CH₃OH* → CH₃O* + H* on Mo(110) already carrying 1.8 × 10¹⁴ CH₂CHCHCH₂/cm² (supercell area of 1.12 nm²) was studied in harmonic transition-state theory on RPBE//rev-vdW-DF2 (remark: the layer has a lower arrangement that the search missed; any barrier to entering the layer is left out), where its base-10 logarithm of the reaction probability per incident gas molecule at 300 °C, if not blocked by the layer equals -4.5.